Calculated properties

Compound, Symmetry, Case, Functional, Result
TiSiO4 (titanium orthosilicate), "P2/c, no. 13", at 8 GPa, rigid-ion Morse (force field), V/N 9.9 Å³ per atom
Ta2TiMoS8, "Pmm2, no. 25", +1% biaxial strain in the (010) plane, r2SCAN+D3(BJ), calculated Eg 0.00 eV
HfTi2NbN4, "Pmm2, no. 25", -, MACE-MPA-0 (machine-learned potential), V/N 10.5 Å³ per atom
NiCu2, "I4/mmm, no. 139", -, GGA-PBEsol, lattice constant a 2.495 Å; c lattice constant 10.56 Å; D_calc 9.383 g/cc; average nearest-neighbor distance 2.476 Å